Simulation summary

As2 B1 Cs3 (space group C2/c, No. 15)
functional: r2SCAN+rVV10
pressure derivative of the average refractive index (dn/dP): 42.43 10⁻³ per GPa
max. stress optical coefficient (SOC): 38.11 per TPa
highest AO figure of merit for longitudinal acoustic waves: 85.1 10⁻¹⁵ s³/kg
maximum n⁷p²/(ρv) for Brillouin scattering: 1244.7 10⁻⁹ m² s/kg

alpha-lithium boronitride
functional: r2SCAN+rVV10
pressure derivative of the average refractive index (dn/dP): 3.01 10⁻³ per GPa
max. stress optical coefficient (SOC): 3.8 per TPa
highest AO figure of merit for longitudinal acoustic waves: 0.33 10⁻¹⁵ s³/kg
maximum n⁷p²/(ρv) for Brillouin scattering: 79.7 10⁻⁹ m² s/kg

Ge1 Li2 S4 Sn1 (space group Cm, No. 8)
functional: r2SCAN+rVV10
pressure derivative of the average refractive index (dn/dP): 59.11 10⁻³ per GPa
max. stress optical coefficient (SOC): 62.57 per TPa
highest AO figure of merit for longitudinal acoustic waves: 244.6 10⁻¹⁵ s³/kg
maximum n⁷p²/(ρv) for Brillouin scattering: 3778.8 10⁻⁹ m² s/kg

dirubidium disulfide (space group Immm, No. 71)
functional: r2SCAN+rVV10
pressure derivative of the average refractive index (dn/dP): 24.60 10⁻³ per GPa
max. stress optical coefficient (SOC): 26.43 per TPa
highest AO figure of merit for longitudinal acoustic waves: 21.9 10⁻¹⁵ s³/kg
maximum n⁷p²/(ρv) for Brillouin scattering: 333.9 10⁻⁹ m² s/kg

Cs4 Se14 Zr3 (space group C2/c, No. 15)
functional: r2SCAN+rVV10
pressure derivative of the average refractive index (dn/dP): 83.04 10⁻³ per GPa
highest AO figure of merit for longitudinal acoustic waves: 233.39 10⁻¹⁵ s³/kg
maximum n⁷p²/(ρv) for Brillouin scattering: 2172.8 10⁻⁹ m² s/kg

KMgP (space group P4/nmm)
functional: r2SCAN+rVV10
pressure derivative of the average refractive index (dn/dP): -3.37 10⁻³ per GPa
max. stress optical coefficient (SOC): 15.29 per TPa
highest AO figure of merit for longitudinal acoustic waves: 6.05 10⁻¹⁵ s³/kg
maximum n⁷p²/(ρv) for Brillouin scattering: 44.0 10⁻⁹ m² s/kg

Cs2GeBr6 (space group Fm-3m)
functional: r2SCAN+rVV10
pressure derivative of the average refractive index (dn/dP): 72.15 10⁻³ per GPa
max. stress optical coefficient (SOC): 39.9 per TPa
highest AO figure of merit for longitudinal acoustic waves: 143.11 10⁻¹⁵ s³/kg
maximum n⁷p²/(ρv) for Brillouin scattering: 823 10⁻⁹ m² s/kg

rock-salt thallium monochloride
functional: r2SCAN+rVV10
pressure derivative of the average refractive index (dn/dP): 45.39 10⁻³ per GPa
highest AO figure of merit for longitudinal acoustic waves: 179.24 10⁻¹⁵ s³/kg
maximum n⁷p²/(ρv) for Brillouin scattering: 1758.8 10⁻⁹ m² s/kg

GaAl4As5 (space group Imm2)
functional: r2SCAN+rVV10
pressure derivative of the average refractive index (dn/dP): -11.11 10⁻³ per GPa
max. stress optical coefficient (SOC): 16.7 per TPa
highest AO figure of merit for longitudinal acoustic waves: 16.51 10⁻¹⁵ s³/kg
maximum n⁷p²/(ρv) for Brillouin scattering: 154.6 10⁻⁹ m² s/kg

Cs2 P2 S6 (space group Immm, No. 71)
functional: r2SCAN+rVV10
pressure derivative of the average refractive index (dn/dP): 92.44 10⁻³ per GPa
max. stress optical coefficient (SOC): 44.8 per TPa
highest AO figure of merit for longitudinal acoustic waves: 173.13 10⁻¹⁵ s³/kg
maximum n⁷p²/(ρv) for Brillouin scattering: 1786 10⁻⁹ m² s/kg

Ag1 Br1 F4 (space group I4/mcm, No. 140)
functional: r2SCAN+rVV10
pressure derivative of the average refractive index (dn/dP): 20.30 10⁻³ per GPa
max. stress optical coefficient (SOC): 62.7 per TPa
highest AO figure of merit for longitudinal acoustic waves: 40.95 10⁻¹⁵ s³/kg
maximum n⁷p²/(ρv) for Brillouin scattering: 1003.1 10⁻⁹ m² s/kg

BaAgSeF (space group P4/nmm)
functional: r2SCAN+rVV10
pressure derivative of the average refractive index (dn/dP): 6.40 10⁻³ per GPa
max. stress optical coefficient (SOC): 14.77 per TPa
highest AO figure of merit for longitudinal acoustic waves: 4.97 10⁻¹⁵ s³/kg
maximum n⁷p²/(ρv) for Brillouin scattering: 181 10⁻⁹ m² s/kg

Tl2Mo2O7 (space group P-1)
functional: r2SCAN+rVV10
pressure derivative of the average refractive index (dn/dP): 37.76 10⁻³ per GPa
max. stress optical coefficient (SOC): 39.17 per TPa
highest AO figure of merit for longitudinal acoustic waves: 91.7 10⁻¹⁵ s³/kg
maximum n⁷p²/(ρv) for Brillouin scattering: 1025 10⁻⁹ m² s/kg

H1 Li1 Se1 (space group Cc, No. 9)
functional: r2SCAN+rVV10
pressure derivative of the average refractive index (dn/dP): 30.62 10⁻³ per GPa
highest AO figure of merit for longitudinal acoustic waves: 41.49 10⁻¹⁵ s³/kg
maximum n⁷p²/(ρv) for Brillouin scattering: 705.3 10⁻⁹ m² s/kg

K2PtBr6 (space group I4/m)
functional: r2SCAN+rVV10
pressure derivative of the average refractive index (dn/dP): 83.61 10⁻³ per GPa
max. stress optical coefficient (SOC): 90.4 per TPa
highest AO figure of merit for longitudinal acoustic waves: 430.74 10⁻¹⁵ s³/kg
maximum n⁷p²/(ρv) for Brillouin scattering: 3464.1 10⁻⁹ m² s/kg

BaSbO2I (space group Cmcm)
functional: r2SCAN+rVV10
pressure derivative of the average refractive index (dn/dP): 24.96 10⁻³ per GPa
max. stress optical coefficient (SOC): 19.85 per TPa
highest AO figure of merit for longitudinal acoustic waves: 42.5 10⁻¹⁵ s³/kg
maximum n⁷p²/(ρv) for Brillouin scattering: 587.8 10⁻⁹ m² s/kg